Simulation summary

compound	space group	system	method	remark	specific surface energy [J m⁻²]
MgLa$_{2}$Y(110) surface	P4mm	7.8 Å thick layer	r2SCAN meta-GGA	-	0.8
YNi$_{2}$SiP(100) surface	I4mm	3.9 Å thick layer	HSE06 hybrid DFT	doubtful: it includes the strain energy of another functional's geometry	1.7
HfNiAl(10-10) surface	P-62m	17.7 Å thick layer	r2SCAN meta-GGA	-	2.4
In3PAs2	Imm2	(100) surface, 8.5 Å film	vdW-DF-C09	doubtful: it includes the strain energy of another functional's geometry	0.7
AlB$_{2}$As$_{3}$(100) surface	I-4m2	3.5 Å thick layer	r2SCAN meta-GGA	-	0.7
Hf$_{2}$Ta$_{3}$VC$_{6}$(100) surface	C2/m	4.7 Å thick layer	HSE12s	doubtful: it includes the strain energy of another functional's geometry	3.9
Cu$_{3}$Sn(100) surface	I4/mmm	9.6 Å thick layer	r2SCAN meta-GGA	-	1.1
RuNi$_{2}$Cu$_{2}$(10-11) surface	R-3m	4.4 Å thick layer	DFT (PBEsol)	-	2.5
SrCaCr$_{2}$O$_{8}$(100) surface	I-4m2	11.1 Å thick layer	HSEsol	doubtful: it includes the strain energy of another functional's geometry	0.3
UPb$_{2}$TeO$_{8}$(001) surface	P2$_{1}$/c	7.9 Å thick layer	HSE06 hybrid DFT	-	0.5
Hf2TaRu	P4/mmm	(110) surface, 11.3 Å film	r2SCAN meta-GGA	-	2.2
IrPdZnSn	I-4m2	(100) surface, 12.4 Å film	MS0	doubtful: it includes the strain energy of another functional's geometry	1.3